Computed values

compound	space group	measured	functional	remark	E_f [eV atom⁻¹]
NaAgSe	P4/nmm	-	LDA	-	-0.61
InAlAsBi	Pmm2	-	PET-OMat-S (machine-learned potential)	-	-0.09
β′-MoO3	P21/c	MoO3 (orthorhombic, Pnma): formation enthalpy -745 kJ/mol (298 K)	r2SCAN	doubtful: it includes the strain energy of another functional's geometry	-2.06
Ba₂SiMnS₆	P-3m1	-	MACE-MPA-0 (machine-learned potential)	-	-1.17